Calculated properties

Within r2SCAN, Nb5Fe4Pd [C2/m] is found to have a density of 8.69 g/cm³, an energy above competing phases of 46 meV/atom, a cohesive energy of 5.54 eV/atom and a states at Fermi level of 0.80 per eV per atom.
silver titanium tungsten oxide (Ag2TiWO6) [C2/c, No. 15] (non-spin-polarized) was studied in r2SCAN, where its density equals 6.76 g/cm³ and its cohesive energy equals 5.52 eV/atom.
Within r2SCAN+rVV10, InGaSbSe [P-3m1, No. 164] is found to have a density of 5.46 g/cm³, an energy above competing phases of 47 meV/atom, a cohesive energy of 3.19 eV/atom and a states at Fermi level of 0.01 per eV per atom.
Within r2SCAN+rVV10, Ni2Sb2Te5 [P-6m2] is found to have a density of 6.70 g/cm³, an energy above competing phases of 129 meV/atom, a cohesive energy of 3.19 eV/atom and a states at Fermi level of 0.23 per eV per atom.